Zn2SbBr (I-42d) by DFT-PBEsol (remark: doubtful) => average high-frequency dielectric constant 8.737, direction-averaged n(0) 2.956
TiOs2Sn (Fm-3m), on the lattice of TiOs2Ge by HISS (remark: doubtful) => calculated lowest direct band-gap energy E_dir 1.946 eV